First-principles data

We ran RPBE on rescaled r2SCAN geometries on a free-standing 1.16 nm thick (100) film of Mo₃Si (space group Pm3̄n, cubic) (slab of 9 atomic layers ending in molybdenum/silicon planes on both sides) (remark: not checked against measurements) and found that its E − E_bulk per atom (0 K, μ of excess atoms set to that of diamond-cubic Si) is 0.326 eV per atom and its excess energy per unit nominal surface area at 0 K with diamond-structure silicon as the reference for surplus atoms is 2.05 J m⁻².
When a free-standing 0.83 nm thick (110) film of OsSi (space group Pm-3m) (4 atomic layers) is calculated with RPBE on rescaled r2SCAN geometries (remark: not checked against measurements), the energy per atom relative to the bulk crystal at 0 K is 0.310 eV per atom and the excess energy per unit nominal surface area at 0 K is 1.59 J m⁻².
When a free-standing 0.46 nm diameter [110] nanowire of PtAl₂ (space group Fm3̄m, cubic) (modeled as a periodic Al₃Pt cell of 4 atoms) is calculated with PBEsol on rescaled r2SCAN geometries (remark: not checked against measurements), the formation energy per atom relative to the bulk compound at 0 K (chemical potential of excess atoms taken from aluminum metal) is 1.501 eV per atom and the nominal-area surface energy γ (0 K, excess atoms at the chemical potential of bulk Al metal) is 1.61 J m⁻².
When a free-standing 1 nm thick (111) film of Ni (space group Fm-3m) (5 atomic layers) is calculated with RPBE on rescaled PBEsol geometries (remark: not checked against measurements), the energy per atom relative to the bulk crystal at 0 K is 0.229 eV per atom and the excess energy per unit nominal surface area at 0 K is 1.68 J m⁻².